compound  space group  case  method  remark  result
CdAsI  P21/m  -  rVV10  -  average As-site bond length (4 nearest neighbors) 2.622 Å
ZrSnS₂Se₂  -  freestanding sheet, in-plane εxx = εyy = +1%  DFT-r2SCAN  doubtful  ionization potential 6.51 eV
LaAu₂GeSb  P4/nmm  -  MACE-MPA-0 (machine-learned potential)  without LO-TO splitting  top zone-centre optical mode 179 cm⁻¹
Hg4AgAl3  P4/mmm  -  optB86b-vdW  -  mean atomic volume 20.2 A^3/atom